| Crystal | Space group | Case | Method | Remark | Result |
|---|---|---|---|---|---|
| CsVN2 | Fd-3m | neutral Cs interstitial, 32-atom cell, from the pure elements | MACE-MPA-0 (machine-learned potential) | - | formation energy 5.1 eV |
| TiNb2Mo | Fm-3m | (110) surface, 4.5 Å film | HSE06 | - | density of states within about 0.2 eV of the Fermi level 1.059 states/eV per atom |
| orthorhombic Zn$_3$CdSe$_4$ | Amm2 | - | vdW-DF-cx | - | volume 26 Å³ per atom |
| tetragonal U$_3$Si | - | (101)-oriented surface, 9.7 Å thick layer | r2SCAN+D3(BJ)-ATM | - | density of states within about 0.2 eV of the Fermi level 2.230 states/eV per atom |
| C$_3$NH$_5$Br | - | 2D sheet | HSEsol | - | ionization potential 7.5 eV |
| monoclinic Mg$_2$Hg$_2$SeTe$_3$ | Pm | - | vdW-DF3-opt2 | - | volume 33 Å³ per atom |
| orthorhombic FePt$_3$Cu$_2$ | Cmmm | (010)-oriented surface, 17.5 Å thick layer | PBEsol | - | work function 5.2 eV |
| ScAgGa | - | (100) film, about 9 Å thick ({11-20} on the underlying hexagonal axes), with Au for the outermost Ag | PBEsol | - | density of states within about 0.2 eV of the Fermi level 0.750 states/eV per atom |
| YNiGe2 | Cmcm | (100) surface, 10.1 Å film | PBEsol | - | density of states within about 0.2 eV of the Fermi level 0.574 states/eV per atom |
| tetragonal Fe$_5$Pt$_4$Pd | P4/mmm | (110)-oriented surface, 7.6 Å thick layer | LDA | - | work function 4.9 eV |
| rhombohedral SrRhZnIn | R3m | Pt substitutional on Rh (Pt$_{Rh}$), sublattice concentration 1/8 | LDA | doubtful: it includes the strain energy of another functional's geometry | substitution energy -0.8 eV |
| Au4Cu3In | C2/m | neutral Au-on-In antisite, 32-atom cell, from the pure elements | PBEsol | doubtful: it relaxed to a cell whose proportions differ from the given one's by over 8% | formation energy 0.4 eV |
| CoPt3Ni3 | Imm2 | (010) surface, 3.6 Å film | r2SCAN | - | surface energy 2.2 J/m² |
| orthorhombic SrMgH$_4$ | Cmc2$_1$ | (010)-oriented surface, 13.3 Å thick layer | sX-LDA | doubtful: it includes the strain energy of another functional's geometry | surface energy 0.4 J/m² |
| BaSrCdAs2 | Cmc21 | (100) surface, 6.7 Å film | r2SCAN | - | surface energy 0.9 J/m² |
| MgTbNi | Cmcm | (110) surface, 10.4 Å film | PBEsol | - | mean distance to the nearest neighbour 2.639 Å; distance between the film's outermost nuclei 9.715 Å; shortest distance between two atoms 2.481 Å |